CrTa4NbB6 (P2/m, No. 10) was studied in r²SCAN, where its ⟨d⟩ from the B site to its 6 NNs equals 2.263 Å.